Calculated properties

Compound; Symmetry; Theory; Result; measured
tetragonal RhPt4Au4; I4/mmm, no. 139; r²SCAN; "density 19.21 g/cm³; mean distance to the nearest neighbour 2.784 Å; lattice constant a 8.485 Å; lattice constant c 4.013 Å; mean distance from Pt to its 12 nearest neighbours 2.826 Å; mean distance from Rh to its 12 nearest neighbours 2.801 Å"; -
PtAl3; P21/m; r²SCAN; "density 7.407 g/cm³; mean distance to the nearest neighbour 2.612 Å; lattice constant a 5.332 Å; lattice constant b 2.952 Å; lattice constant c 8.122 Å; β of the conventional cell 104.5 °"; -
tetragonal HfPtAg; I4mm, no. 107; PBEsol; "density 15.37 g/cm³; mean distance to the nearest neighbour 2.778 Å; lattice constant a 3.467 Å; lattice constant c 8.658 Å; mean distance from the Hf site to its 14 nearest neighbours 3.025 Å"; -
monoclinic BaSrCdTeO6; Cm, no. 8; PBEsol; "density 6.596 g/cm³; mean distance to the nearest neighbour 2.100 Å; lattice constant a 10.06 Å; lattice constant b 5.818 Å; lattice constant c 5.905 Å; β of the conventional cell 125.2 °"; -
trigonal PdCd2; P-3m1, no. 164; r²SCAN; "density 9.797 g/cm³; mean distance to the nearest neighbour 2.789 Å; lattice constant a 3.048 Å; lattice constant c 6.978 Å; mean distance from the Cd site to its 12 nearest neighbours 3.017 Å"; -
tetragonal YAu2; I4/mmm, no. 139; PBEsol; "density 13.26 g/cm³; mean distance to the nearest neighbour 2.974 Å; lattice constant a 3.679 Å; lattice constant c 8.938 Å; mean distance from the Y site to its 10 nearest neighbours 2.993 Å"; a = 3.691, c = 8.959 Å (MoSi2 type)
MgPt3S8; R-3m; r2SCAN+D3(BJ); "density 6.342 g/cm³; mean distance to the nearest neighbour 2.394 Å; lattice constant a 7.112 Å; lattice constant c 15.53 Å; mean distance from the S site to its 3 nearest neighbours 2.417 Å"; -
tetragonal Mo2Ru; I4/mmm, no. 139; r²SCAN; "density 10.71 g/cm³; mean distance to the nearest neighbour 2.668 Å; lattice constant a 3.134 Å; lattice constant c 9.257 Å; mean distance from the Mo site to its 14 nearest neighbours 2.874 Å"; -
monoclinic ordered LaAl0.5In0.5O3; P21/c, no. 14; r²SCAN; "density 6.848 g/cm³; mean distance to the nearest neighbour 2.043 Å; lattice constant a 5.591 Å; lattice constant b 5.634 Å; lattice constant c 9.676 Å; β of the conventional cell 124.9 °"; -
SrF2; P42/mnm; r²SCAN; "density 3.582 g/cm³; mean distance to the nearest neighbour 2.407 Å; lattice constant a 5.488 Å; lattice constant c 3.868 Å; shortest distance from Sr to another atom 2.407 Å"; SrF2 (fluorite, Fm-3m): density = 4.24 g/cm³
cubic RhCuAl6; Fm-3m, no. 225; r²SCAN; "density 4.715 g/cm³; mean distance to the nearest neighbour 2.734 Å; lattice constant a 7.734 Å; mean distance from the Rh site to its 12 nearest neighbours 2.734 Å"; -
orthorhombic NaHO; Cmc21, no. 36; r²SCAN; "density 2.240 g/cm³; mean distance to the nearest neighbour 1.416 Å; lattice constant a 3.437 Å; lattice constant b 10.29 Å; lattice constant c 3.352 Å; mean distance from the Na site to its 11 nearest neighbours 2.556 Å"; NaHO (Cmcm): density = 2.03 g/cm³